Calculated properties

| formula | space group | method | enthalpy of formation [eV/atom] | experiment |
|---|---|---|---|---|
| Ce1 Mn2 Se6 Tl3 | C2/m | r2SCAN+rVV10 | -0.94 | - |
| CsSbP<sub>2</sub>S<sub>7</sub> | C2 | r2SCAN+rVV10 | -0.56 | - |
| SrFeAl<sub>9</sub> | P6<sub>3</sub>/mmc | r2SCAN | -0.19 | - |
| C<sub>4</sub>H<sub>8</sub>Cl<sub>4</sub>O<sub>2</sub>Te | Cmcm | r2SCAN+rVV10 | -0.47 | - |
| Hf<sub>4</sub>ZnInC<sub>2</sub> | P-6m2 | r2SCAN | -0.71 | - |
| C<sub>20</sub>H<sub>28</sub>CoN<sub>4</sub>O<sub>12</sub> | P-1 | r2SCAN+rVV10 | -0.51 | - |
| Eu<sub>2</sub>GaI | P2<sub>1</sub>/m | r2SCAN+rVV10 | -1.05 | - |
| CsRaP | Pnma | r2SCAN+rVV10 | -0.82 | - |
| Y2Rh3Ir2B4 | Fmmm | r2SCAN | -0.79 | - |
| SiS<sub>2</sub> | Pna2<sub>1</sub> | r2SCAN | -0.71 | SiS2 (Ibam): formation enthalpy = -0.8658 eV/atom (298 K) |
| NaGeTaO<sub>5</sub> | C2/c | r2SCAN | -2.50 | - |
| Li<sub>2</sub>Ti<sub>2</sub>Pt<sub>2</sub>GaAl | P-4m2 | r2SCAN | -0.90 | - |
| NaMo<sub>2</sub>(PO<sub>4</sub>)<sub>3</sub> | C2 | r2SCAN+U | -2.38 | - |
| Sr<sub>2</sub>VMoO<sub>6</sub> | P2/m | r2SCAN+U | -2.79 | - |
| Ca<sub>4</sub>AgZn<sub>3</sub> | Pmm2 | r2SCAN | -0.26 | - |
| AgGa(IO<sub>3</sub>)<sub>4</sub> | P-1 | r2SCAN+rVV10 | -0.60 | - |
| YPtP | P6<sub>3</sub>/mmc | r2SCAN | -1.52 | - |
| V<sub>5</sub>Mo<sub>4</sub>Al | P4/mmm | r2SCAN | -0.16 | - |
| CoRuIr | Imm2 | r2SCAN | 0.08 | - |
| ZrCoGa<sub>5</sub> | P4/mmm | r2SCAN | -0.41 | - |
| AgBiCl<sub>4</sub> | C2/c | r2SCAN+rVV10 | -1.01 | - |
| RbLa<sub>2</sub>NbO<sub>6</sub> | C2/m | r2SCAN | -3.27 | - |
| Ca2Ag3Zn | Fmmm | r2SCAN | -0.26 | - |
| Sr<sub>2</sub>GaRuO<sub>6</sub> | C2/m | r2SCAN | -2.29 | - |